SevenNet-0 (machine-learned potential) predicts that trigonal InSrGeH (space group P3m1) has a K0 of 28 GPa.

GGA-PBEsol predicts that SrMgPtGe2 (space group I-4m2) has a K0 of 79 GPa.